With GGA-PBEsol, we obtain for Li2TaNbO6 (R-3) (under uniaxial strain of -3.6% in the [0001] direction, other dimensions fixed) a theoretical band gap of 2.87 eV.